Simulation summary

DFT (PBEsol) predicts that BaSr4O5 (I4/m) has a mean linear thermal expansion coefficient at room temperature (full QHA, PBEsol) of 14.8 ppm/°C and a magnitude ratio of negative to positive mode contributions to the CTE at room temperature (PBEsol) of 0.0 %. r2SCAN meta-GGA gives LuHf₂TaO₈ (P2/c) a V/N of 11.5 A^3/atom. r2SCAN+rVV10 gives perovskite KNiF₃ an energetic preference for ferromagnetism over the lowest-lying alternative ordering of -120 meV per magnetic atom. r2SCAN meta-GGA predicts that La₄Pt₃Ge₄ (Cm) has a ΔEf of -1.09 eV atom⁻¹. r2SCAN meta-GGA predicts that Na₂PdTe₂ (Immm) has a magnetization M of 0.00 μ_B/atom. r2SCAN meta-GGA gives CoOsO₂Cl₄ (C2/m) a V/N of 25.0 A^3/atom. r2SCAN meta-GGA gives Li₂Cu₂ZnTe₃ (P6₃mc) a calculated bandgap of 0.91 eV. PBEsol+DMFT at 600 K with a fixed double counting, paramagnetic gives NiTiS₂ (P-3m1) (double counting: fixed, kelvin: 600) a DMFT gap in the paramagnetic phase of 0.0 eV, a ratio of the DMFT effective mass to the band mass of 1.6, a DMFT Sommerfeld coefficient Cel/T per formula unit of 3.1 mJ/(mol K²), a largest long-lived local moment along one axis in paramagnetic DMFT of 0.2 μB and a largest DMFT instantaneous on-site magnetic moment (z component) of 1.57 μB. r2SCAN meta-GGA gives As (Pmmn) a density of 4.58 g/cm3 and a cohesive energy of 2.85 eV atom⁻¹. In experiments on As (R-3m), the cohesive energy is 302.5 kJ/mol (enthalpy of atomisation). In experiments on As (gray, rhombohedral, R-3m), the density is 5720 kg/m³ (293 K). r2SCAN+rVV10 predicts that La₃SnSe₃ (P4/nmm) has a calculated bandgap of 0.00 eV. r2SCAN+U predicts that Cs₃FeO(PO₄) (Cc) has a V/N of 22.1 A^3/atom. r2SCAN+D3 gives Se (P-3m1) a ΔEf of 0.20 eV atom⁻¹. As measured, Se (amorphous) has a formation enthalpy of 5 kJ/mol (relative to trigonal Se).